First-principles data

electron-induced heterolytic cleavage GeCl₃(O₂CH) → GeCl₂(O₂CH)⁺ + Cl⁻ in the gas phase by r²SCAN-D4//ωB97X-D3(BJ) (remark: not checked against measurements) -> thermochemical reaction threshold ΔE(0 K) 7.82 eV